DFT results

Within HSE06 ΔSCF on r2SCAN+rVV10 geometries, a surface Zn atom (bonded to 3 O, and to N of the adsorbate; level with the adsorbate-free surface's top heavy atom; one of 2 alike) beside the adsorbed product of the step ZrCp(NMe2)3 → Zr(C5H5)(NMe2)2* + NMe2* on adsorbate-free wurtzite-type ZnO(10-10) (adsorbed at an areal density of 0.75/nm²) (remark: its lab check passed, but had no case like this; its calibration, in a metal, may not carry over; the product may have lower forms) is found to have a Zn 2p3/2 binding energy (referenced to the vacuum level of the adsorbate-free surface, calibrated to one measured line) of 1026.80 eV.